[r2SCAN+rVV10] monoclinic C21H15ClO (Cc, monoclinic): electron DOS effective mass = 4.1 m0, effective conduction band density of states (300 K) = 2.1e+20 cm⁻³, spacing of the two lowest CBs = 0.23 eV, density of states effective mass of holes = 21 m0, hole effective density of states (Nv) at 300 K = 2.4e+21 cm⁻³, energy separation ΔE to the next valence band = 0.00 eV
[r2SCAN+rVV10] FrYbTe2 (R-3m): barycentre of the filled part of the Te 5p band referenced to the Fermi energy = -1.40 eV